First-principles data

[r2SCAN meta-GGA] ScIrBi in F-43m, (110) surface, 11.3 Å film: vacuum work function = 4.0 eV
[HSE06+D3(BJ)] monoclinic zirconium tantalum selenide (Zr3TaSe8) in C2/m, no. 12, 2D form, 2 monolayers: vacuum work function = 5.1 eV